With r2SCAN, we obtain for W replacing Ga, plus added H, near the interface of an amorphous Al2O3 layer on amorphous InGa3Zn2O8 (6.3 Å from interface 1 on the amorphous InGa3Zn2O8 side) (remark: one site in one model; includes a wider rearrangement of the stack; binding against interstitial H probably comes from the glass's unlike sites, not an attraction; an unsure charge correction; not checked against measurements) an E_b(H) referenced to H interstitial 5.5 Å inside a-InGa3Zn2O8, bound > 0, E_F = midgap of a-InGa3Zn2O8 of 0.83 eV.